Simulation summary

Crystal & System & Functional & W-O distance at the transition state (a bond that the reaction forms) [Å] & H-O distance at the transition state (a bond that the reaction forms) [Å] & H-N distance at the transition state (a bond that the reaction forms) [Å] & O-H distance at the transition state (a bond that the reaction breaks, shorter of two) [Å] & O-H distance at the transition state (a bond that the reaction breaks, longer of two) [Å] & Lower bound on the transition state's imaginary frequency [cm-1] \\
\hline
α-cristobalite SiO₂(101) surface with 4.9 single silanol groups/nm² & reaction O-W(NtBu)2(NMe2)* + H2O → O-W(NtBu)(NHtBu)(NMe2)(OH)* (addition across a double bond; following O-H* + W(NtBu)2(NMe2)2 → O-W(NtBu)2(NMe2)* + HNMe2; the grafted W is bonded to one O of the surface), slab area 1.63 nm² per cell & r²SCAN+rVV10 & 2.29 & 1.67 & 1.25 & 1.00 & 1.25 & 732 \\